Computed values

crystal  space group  system  functional  remark  result  experiment
Sr$_2$O(CN$_2$)  #62  -  r²SCAN  -  magnetization M 0.00 μB per atom  -
LaAg$_2$Al$_3$  #191  -  r²SCAN  -  magnetization M 0.00 μB per atom  -
Ni7Ge4  Imm2  (112) surface, no spin  r²SCAN  -  surface formation energy 1.41 J/m²  -
Ca2OsH6  Fm-3m  -  HSE  -  calculated VBM–CBM gap 4.00 eV  -
NbGaGe  #43  -  r²SCAN  -  average volume per atom 16.3 A^3/atom  -
Ho$_3$Cu$_4$Ge$_4$  #71  -  r²SCAN  4f levels left out  calculated VBM–CBM gap 0.00 eV  -
chalcopyrite ZnSnAs2  I-42d  -  r²SCAN  -  calculated VBM–CBM gap 0.33 eV  band gap 0.73 eV (chalcopyrite, at Γ)
CaV$_3$O$_8$  #12  -  r2SCAN+U+rVV10  -  bulk modulus 71 GPa  -
ThMnSi$_2$  #63  -  r²SCAN  -  modulus of rigidity (G) 73 GPa; Young's modulus E 177 GPa  -
MgB$_2$O$_4$  #15  -  diffusion Monte Carlo on cohesion (with LDA's fixed nodes)  -  cohesive energy E$_{coh}$ from diffusion quantum Monte Carlo 6.34 eV atom⁻¹  -
YRh$_3$B$_2$  #191  -  PBEsol+DMFT at 600 K with a fixed double counting, paramagnetic  -  band gap of the paramagnetic state from DMFT 0.0 eV; m*/m$_{band}$ (DMFT) 1.08; DMFT Sommerfeld coefficient per mole of formula units 5.8 mJ/(mol K²); equal-time local moment from DMFT 1.247 μB; local magnetic moment at long times in dynamical mean-field theory 0.05 μB  -
defect chalcopyrite CdIn$_2$Te$_4$ (101) surface  #82  -  r2SCAN+rVV10  -  surface formation energy 0.46 J/m²  -